DFT results

The recoil ejection of AlO from the surface of initially bare Al(111), then modified (added O: 7.3 per nm²) (kick along the outward normal to the group AlO as a whole with ligands that it shared with its neighbours, which has 8 Al-Al, 1 Al-O and 2 O-Al bonds to the surface and whose Al lies 0.70 Å below the highest atom, 0.83 nm² cell at 0 K, one trajectory after a recoil of 11.66 eV, the departing fragment being the kicked atoms with any ligands that hung on them, less any that have broken away) was studied in r²SCAN molecular dynamics, where its Δz of the departing fragment at 7.49 fs equals 0.53 Å, its Δz of the departing fragment at 15.02 fs equals 1.04 Å, its Δz of the departing fragment at 22.64 fs equals 1.50 Å, its Δz of the departing fragment at 32.08 fs equals 2.01 Å, its Δz of the departing fragment at 43.81 fs equals 2.56 Å and its Δz of the departing fragment at 56.53 fs equals 3.05 Å. The recoil ejection of SiH from the surface of H-covered Si0.5Ge0.5(100)(2×1) (two H per dimer, one on each atom) (kick 50° from the outward normal at a random open azimuth to the group SiH as a whole, which has 3 Si-Ge bonds to the surface and whose Si lies 1.47 Å below the highest atom, 1.22 nm² cell at 0 K, one trajectory after a recoil of 8.626 eV, the departing fragment being the kicked atoms with any ligands that hung on them, less any that have broken away) was studied in r²SCAN molecular dynamics, where its Δz of the departing fragment at 144.02 fs equals 3.51 Å. The recoil ejection of SiF3 from the surface of α-cristobalite SiO2(101) with 4.9 F per nm², then modified (O replaced by 2 F: 3.7 per nm²) (kick along the outward normal to the group SiF3 as a whole, which has 1 Si-O bond to the surface and whose Si lies 1.02 Å below the highest atom, 1.63 nm² cell at 0 K, one trajectory after a recoil of 10.96 eV, the departing fragment being the kicked atoms with any ligands that hung on them, less any that have broken away) was studied in r²SCAN molecular dynamics, where its Δz of the departing fragment at 12.14 fs equals 0.58 Å, its Δz of the departing fragment at 23.99 fs equals 1.05 Å, its Δz of the departing fragment at 40.5 fs equals 1.56 Å, its Δz of the departing fragment at 67.09 fs equals 2.01 Å, its Δz of the departing fragment at 105.9 fs equals 2.51 Å and its Δz of the departing fragment at 144.9 fs equals 3.01 Å. The recoil ejection of HfF(OH) from the surface of amorphous HfO2 with 6.7 OH per nm², then modified (added HF: 1.7 per nm²) (kick along the outward normal to the group HfF(OH) as a whole, which has 4 Hf-O bonds to the surface and whose Hf lies 2.06 Å below the highest atom, 1.19 nm² cell at 0 K, one trajectory after a recoil of 10.69 eV, the departing fragment being the kicked atoms with any ligands that hung on them, less any that have broken away) was studied in r²SCAN molecular dynamics (remark: may be off, as the trajectory didn't conserve energy well; a learned potential made the glass), where its Δz of the departing fragment at 17.8 fs equals 0.53 Å, its Δz of the departing fragment at 37.3 fs equals 1.02 Å, its Δz of the departing fragment at 64.3 fs equals 1.50 Å, its Δz of the departing fragment at 106.3 fs equals 2.01 Å, its Δz of the departing fragment at 155.8 fs equals 2.50 Å and its Δz of the departing fragment at 210.41 fs equals 3.00 Å.